Calculated properties

At the r²SCAN ΔSCF on r²SCAN+rVV10 geometries level, a surface Cu atom (bonded to O, and to I of the adsorbate; 0.6 Å below the adsorbate-free surface's top heavy atom; one of 2 alike) beside reacted SiH2I2 (split into H2ISi (on Cu and O) and I (on Cu)) on bare (111) face of Cu₂O (θ = 0.81 nm⁻²) (remark: its lab check passed, but had no case like this; another termination may be more stable; the surface is metastable, as it has a lower form; includes a rearrangement of the slab; other products may be lower; less sure for a transition metal in a compound) shows a Cu 2p3/2 core-level shift with respect to the substrate line of 0.42 eV, a Cu 2p3/2 CLS in the initial-state approximation, relative to the substrate peak of -0.22 eV and a final-state contribution to the Cu 2p3/2 core-level shift relative to the substrate peak of 0.64 eV.